Q: What does DFT-PBE give for InAl3P4 (R3m) (ε_biax = +1.5% in the (10-10) plane, all other strains zero) (remark: doubtful)?
A: The electron band mass is 0.35 mₑ.

Task: estimate the AM05 result for Ge2N2O (Cmc2_1).
Answer: hole eff. mass (directional harmonic avg.) 1.545 mₑ

Q: What does MS2 give for MgSn2GeO4 (Cm)?
A: The electron band mass is 1.44 mₑ.

Task: estimate the PET-OMat-S (machine-learned potential) result for a free-standing 2D crystal of SnI2 (in the PbI2 lattice) (remark: without LO-TO splitting).
Answer: top zone-centre optical mode 131 cm-1

Q: What does PBE0@PBE give for Zr3Ge3N8 (R3)?
A: The theoretical lowest direct bandgap is 4.239 eV.

Q: What does DFT (r2SCAN) give for Ba2LaTaO6 (Fm-3m)?
A: The theoretical lowest direct bandgap is 4.053 eV.

Task: estimate the DFT-PBE result for InAlPAs (Pmm2) (under an applied pressure of 1 GPa).
Answer: a 4.087 Å, length of lattice vector b 4.117 Å, c-axis length 5.815 Å, D_calc 4.204 g/cm^3, mean nearest-neighbour (NN) spacing 2.463 Å and distance from aluminum to the closest atom in its first coordination shell 2.409 Å

Task: estimate the DFT-PBE result for AuInSn3 (Cc) (+1% biaxial strain in the (100) plane).
Answer: a 12.06 Å, length of lattice vector b 6.788 Å, c-axis length 6.457 Å, D_calc 8.392 g/cm^3, mean nearest-neighbour (NN) spacing 2.910 Å and distance from gold to the closest atom in its first coordination shell 2.892 Å